Calculated properties

We ran r2SCAN+SOC on Be3Cs2S4 (space group Ibam) and found that its magnitude of the valence-band spin splitting is 0.00 meV, its valence-band spin-splitting strength α_v is 0.00 eV Å, its conduction band spin-splitting energy is 0.00 meV and its spin-splitting coefficient α for conduction electrons is 0.00 eV Å.